DFT results

r2SCAN run on IrPdGa₂ (P4/mmm, #123) finished: interband ε2 (3 eV) = 11, interband ε2 (5 eV) = 6.3